PET-MAD (a learned potential, unrelaxed) gives substitutional Sb on Si site 1 (1 Ni and 3 Si neighbors) in layer 1 of the a-Ni0.50Si0.50/Si interface (sample 4) an E_seg (bulk → site) of -0.532 eV.
PET-MAD (a learned potential, unrelaxed) gives S for Si in the film (site 3, with 6 Ti and 1 Si as neighbours) at a contact of amorphous Ti0.50Si0.50 on Si, wide sample 8 an E_seg (bulk → site) of -2.17 eV.
r2SCAN (VASP, relaxed, force limit: 0.01) gives a substitutional gallium impurity at the a-Ti0.50(Si,Ge)0.50-on-Si0.5Ge0.5 contact (sample 17, atomic plane 3, Si site 1, first shell of 3 Ge and 1 Si) an E_seg (bulk → site) of -0.279 eV, a ΦBn shift of 0.557 eV and a dopant-induced volume change ΔV of -1.54 Å3.
r2SCAN (VASP, relaxed) predicts that Sb for Si in plane 2 (site 1, with 4 Si as neighbours) at a contact of amorphous Co0.50Si0.50 on Si, sample 2 has an E_seg (bulk → site) of -0.964 eV, a ΦBn shift of -0.344 eV and a dopant-induced volume change ΔV of 7.97 Å3.